| crystal | symmetry | case | theory | remark | mean electronic dielectric constant ε<sub>∞</sub> | polarization-averaged long-wavelength refractive index | experiment |
|---|---|---|---|---|---|---|---|
| Li<sub>2</sub>MgGeSeS<sub>3</sub> | P1 | - | r²SCAN | - | 4.293 | 2.072 | - |
| IGZO | R3m | uniaxially strained by +1.5% along [1-100], zero transverse strain | GGA-PBEsol | doubtful | 4.690 | 2.166 | unstrained InGaZnO4 (phase not stated): electronic permittivity = 3.6 |